First-principles data

When BaMg7Ag5 [Imm2, no. 44] is calculated with r²SCAN, the real part of the dielectric function at 633 nm is -16 and the imaginary part of the dielectric constant at a wavelength of 633 nm is 7.4.

When Ba2Ni5Zn12 [R-3m] is calculated with r²SCAN, the real part of the dielectric function at 633 nm is -2.1 and the imaginary part of the dielectric constant at a wavelength of 633 nm is 19.

We ran r²SCAN on Ba2Pt2Cu [Immm, no. 71] and found that its real part of the dielectric function at 633 nm is 0.55 and its imaginary part of the dielectric constant at a wavelength of 633 nm is 12.

We ran r²SCAN+rVV10 on CdSnSbAs [R3m, no. 160] and found that its real part of the dielectric function at 633 nm is 11 and its imaginary part of the dielectric constant at a wavelength of 633 nm is 9.7.

When Fe2CoCuN [P4/mmm] is calculated with r²SCAN, the real part of the dielectric function at 633 nm is 2.9 and the imaginary part of the dielectric constant at a wavelength of 633 nm is 16.

When LiAu3Sn4 [P6_3mc, no. 186] is calculated with r²SCAN, the real part of the dielectric function at 633 nm is -16 and the imaginary part of the dielectric constant at a wavelength of 633 nm is 30.

When VFeCoSn [F-43m] is calculated with r²SCAN, the real part of the dielectric function at 633 nm is -0.07 and the imaginary part of the dielectric constant at a wavelength of 633 nm is 25.

We ran r²SCAN on La3YRh8 [R3m] and found that its real part of the dielectric function at 633 nm is -12 and its imaginary part of the dielectric constant at a wavelength of 633 nm is 28.

When fcc silver is calculated with r²SCAN, the real part of the dielectric function at 633 nm is -18 and the imaginary part of the dielectric constant at a wavelength of 633 nm is 1.2.

When PdAs3 [Im-3] is calculated with r²SCAN, the real part of the dielectric function at 633 nm is 5.9 and the imaginary part of the dielectric constant at a wavelength of 633 nm is 23.

We ran r²SCAN on Zr2FeAu [P4/mmm, no. 123] and found that its real part of the dielectric function at 633 nm is 1.3 and its imaginary part of the dielectric constant at a wavelength of 633 nm is 16.

When BaGaBi2 [C2/c, no. 15] is calculated with r²SCAN+rVV10, the real part of the dielectric function at 633 nm is 8.7 and the imaginary part of the dielectric constant at a wavelength of 633 nm is 22.

We ran r²SCAN on LaPtIn5 [P4/mmm, no. 123] and found that its real part of the dielectric function at 633 nm is -9.4 and its imaginary part of the dielectric constant at a wavelength of 633 nm is 26.

When CaIrCu [Imma, no. 74] is calculated with r²SCAN, the real part of the dielectric function at 633 nm is -3.7 and the imaginary part of the dielectric constant at a wavelength of 633 nm is 20.

When YbNiIn4 [Cmcm, no. 63] is calculated with r²SCAN, the real part of the dielectric function at 633 nm is -9.0 and the imaginary part of the dielectric constant at a wavelength of 633 nm is 26.

When Ta3RuRh2 [Imma, no. 74] is calculated with r²SCAN, the real part of the dielectric function at 633 nm is 8.7 and the imaginary part of the dielectric constant at a wavelength of 633 nm is 22.

When ScHf4Ti [C2, no. 5] is calculated with r²SCAN, the real part of the dielectric function at 633 nm is 5.6 and the imaginary part of the dielectric constant at a wavelength of 633 nm is 24.

When Rb4LiCd3F12 [Im-3m, no. 229] is calculated with r²SCAN, the real part of the dielectric function at 633 nm is 1.6 and the imaginary part of the dielectric constant at a wavelength of 633 nm is 0.48.

When La2Pd6As [R-3m, no. 166] is calculated with r²SCAN, the real part of the dielectric function at 633 nm is 5.7 and the imaginary part of the dielectric constant at a wavelength of 633 nm is 16.

We ran r²SCAN on UIr3 [Pm-3m, no. 221] and found that its real part of the dielectric function at 633 nm is 8.4 and its imaginary part of the dielectric constant at a wavelength of 633 nm is 21.

We ran r²SCAN on FrEuF3 [Pm-3m, no. 221] and found that its real part of the dielectric function at 633 nm is 3.4 and its imaginary part of the dielectric constant at a wavelength of 633 nm is 0.64.

When ZrTiSb2 [P21] is calculated with r²SCAN, the real part of the dielectric function at 633 nm is 5.8 and the imaginary part of the dielectric constant at a wavelength of 633 nm is 19.

We ran r²SCAN on Zr3RhPt2ZnIn2 [Amm2] and found that its real part of the dielectric function at 633 nm is 12 and its imaginary part of the dielectric constant at a wavelength of 633 nm is 24.

When CaRuSn4 [I4/mcm, no. 140] is calculated with r²SCAN, the real part of the dielectric function at 633 nm is 4.1 and the imaginary part of the dielectric constant at a wavelength of 633 nm is 21.

We ran r²SCAN on Mg4Ag3Ga4 [C2/m, no. 12] and found that its real part of the dielectric function at 633 nm is -17 and its imaginary part of the dielectric constant at a wavelength of 633 nm is 26.

When Ca2Ni3B6 [Cmmm, no. 65] is calculated with r²SCAN, the real part of the dielectric function at 633 nm is -4.0 and the imaginary part of the dielectric constant at a wavelength of 633 nm is 17.

We ran r²SCAN+rVV10 on Y8Si3PTe3 [R-3m, no. 166] and found that its real part of the dielectric function at 633 nm is 5.1 and its imaginary part of the dielectric constant at a wavelength of 633 nm is 13.

When YRuRhP2 [I-4m2, no. 119] is calculated with r²SCAN, the real part of the dielectric function at 633 nm is 0.43 and the imaginary part of the dielectric constant at a wavelength of 633 nm is 17.

When MgPd6Au5 [Cmmm] is calculated with r²SCAN, the real part of the dielectric function at 633 nm is -9.4 and the imaginary part of the dielectric constant at a wavelength of 633 nm is 18.

We ran r²SCAN on PtInAl [Pnma, no. 62] and found that its real part of the dielectric function at 633 nm is -7.4 and its imaginary part of the dielectric constant at a wavelength of 633 nm is 16.

We ran r²SCAN on YbCr2Si2 [I4/mmm, no. 139] and found that its real part of the dielectric function at 633 nm is 6.7 and its imaginary part of the dielectric constant at a wavelength of 633 nm is 19.

We ran r²SCAN on Mo2CuGa5 [Cmmm, no. 65] and found that its real part of the dielectric function at 633 nm is 25 and its imaginary part of the dielectric constant at a wavelength of 633 nm is 19.